First-principles data

- trigonal GaMg2Y3 [No. 164]: r²SCAN mass density 4.167 g cm⁻³, average nearest-neighbor distance 3.175 Å, cell length a 5.244 Å, c-axis lattice parameter 6.444 Å, mean distance between the gallium site and the 8 closest atoms 3.193 Å